formula & symmetry & case & theory & remark & defect formation energy [eV] \\
\hline
tetragonal Pb₃SnSe₃Te & #99 & neutral Pb-on-Te antisite, 32 atoms per supercell, pure elements as reference & LDA & doubtful: it includes the strain energy of another functional's geometry & 1.53 \\
monoclinic Au₂CuSn₄ & #12 & neutral Sn vacancy (5-fold site), 28 atoms per supercell, pure elements as reference & PBEsol & - & 1.58 \\
monoclinic Rb₂LaBiSe₄ & #10 & neutral Rb vacancy (site 2 of 2), 32 atoms per supercell, pure elements as reference & r2SCAN & - & 3.69 \\
As₂Te₃ & - & neutral As-on-Te antisite (6-fold site) in a sheet, 35-atom supercell, As-rich conditions & revTPSS & doubtful: it includes the strain energy of another functional's geometry & 0.79 \\
tetragonal ScTiO & #129 & neutral O self-interstitial, 24 atoms per supercell, pure elements as reference & HSE06 & doubtful: it includes the strain energy of another functional's geometry & -5.73 \\
rhombohedral SrMg₂Ag₉ & #166 & neutral Sr vacancy, 48 atoms per supercell, pure elements as reference & r2SCAN+SOC & doubtful: it includes the strain energy of another functional's geometry & 2.53 \\
scheelite-type BaWO₄ & - & neutral O self-interstitial, 24 atoms per supercell, pure elements as reference & LDA & doubtful: it includes the strain energy of another functional's geometry & 0.28 \\
orthorhombic Hf₂BN & #63 & neutral Hf vacancy (7-fold site), 32 atoms per supercell, pure elements as reference & PET-MAD-S 1.6 (machine-learned potential) & - & 4.27 \\
tetragonal Pd₇ZnAs₂Te₂ & #139 & neutral Te-on-As antisite, 24 atoms per supercell, pure elements as reference & MS-B86bl & doubtful: it includes the strain energy of another functional's geometry & 0.00 \\
orthorhombic NbPtB & #63 & neutral B vacancy, 30 atoms per supercell, pure elements as reference & HSE06 & doubtful: it includes the strain energy of another functional's geometry & 2.79 \\
trigonal HfTaSe₃Te & #156 & neutral Se vacancy (site 1 of 3), 24 atoms per supercell, pure elements as reference & rVV10 & - & 3.66 \\
trigonal Ti₄CSb₂P & #164 & neutral C vacancy, 32 atoms per supercell, pure elements as reference & LDA & doubtful: it includes the strain energy of another functional's geometry & 2.59 \\